DFT results

compound, space group, functional, remark, result
Ca2LaGa6, P6/mmm, DFT (r2SCAN), -, wavelength of the dip in reflectivity 480 nm; R at the reflectance dip 38 %
Sr2Cu6Ge2P3, I4/mmm, DFT (r2SCAN), -, density of states at the Fermi level 0.24 per eV per atom
La3Os, Pnma, DFT (r2SCAN), -, density of states at the Fermi level 1.11 per eV per atom
Sr2Ni9Ge, Cmmm, DFT (r2SCAN), -, Sr 4d projected DOS at the Fermi level (states/eV per Sr atom) 0.18; Ni 3d projected DOS at the Fermi level (states/eV per Ni atom) 0.79; Ge 4s projected DOS at the Fermi level (states/eV per Ge atom) 0.022; Ge 4p projected DOS at the Fermi level (states/eV per Ge atom) 0.40
Sn2TaS2, P6_3/mmc, hybrid DFT (HSE06), -, computed E_g 0.00 eV
C2H3O7PU, P2_1/c, r²SCAN+rVV10, -, hole density-of-states effective mass 22 m0; hole effective density of states (Nv) at 300 K 2.6e+21 cm⁻³; energy separation between the two highest valence bands 0.00 eV
InGe2TaO8, I-4m2, DFT (r2SCAN), -, mean atomic volume 11.4 Å^3/atom
Sr3Ag4In4, Immm, DFT (r2SCAN), -, first-neighbor distance r(Ag–In) 2.86 angstrom; first-neighbor distance r(Sr–Ag) 3.39 angstrom
Rb2KGa3F12, R-3m, DFT (r2SCAN), -, per-atom electron population of the occupied Rb(4p) states 6.0; normalized first moment of the occupied Rb 4p projected density of states about the VBM -6.55 eV; per-atom electron population of the occupied K(3p) states 6.0; normalized first moment of the occupied K 3p projected density of states about the VBM -8.76 eV; per-atom electron population of the occupied Ga(4s) states 0.4; normalized first moment of the occupied Ga 4s projected density of states about the VBM -4.97 eV
Ti2Mo, C2/m, DFT (r2SCAN), -, ε_2^inter(3 eV) 21; ε_2^inter(5 eV) 10
CaPd2Bi, Pmmn, DFT (r2SCAN), elastically unstable, second-order elastic constant C11 121 GPa; second-order elastic constant C12 32.9 GPa; second-order elastic constant C13 34.6 GPa; second-order elastic constant C22 56.7 GPa; second-order elastic constant C23 25.0 GPa; second-order elastic constant C33 52.7 GPa
A15 W3Si, Pm-3n, DFT (r2SCAN), -, plasma frequency ω_p 6.02 eV; r.m.s. Fermi speed 7.29 ×10⁵ m/s; ρ_0λ product 10.0 ×10⁻¹⁶ Ω m²
Na2CeNdSe4, P2/m, r²SCAN+rVV10, -, conduction-band effective mass 0.82 m0
Cu2ZnO4, P-1, DFT (r2SCAN), -, mean atoms-in-molecules (AIM) charge on Cu 1.31 e; mean atoms-in-molecules (AIM) charge on Zn 1.40 e; mean atoms-in-molecules (AIM) charge on O -1.01 e
FeSnOS, P4/nmm, DFT (r2SCAN), -, second-order elastic constant C11 183 GPa; second-order elastic constant C12 119 GPa; second-order elastic constant C13 13.7 GPa; second-order elastic constant C33 50.4 GPa; second-order elastic constant C44 19.8 GPa; second-order elastic constant C66 83.2 GPa
LiAuGa2S4, I-4, DFT (r2SCAN), -, electron DOS effective mass 0.22 m0; CB effective density of states at 300 K 2.6e+18 cm⁻³; energy separation between the two lowest conduction bands 1.43 eV; hole mass 2.4 m0; hole density-of-states effective mass 6.3 m0; hole effective density of states (Nv) at 300 K 4e+20 cm⁻³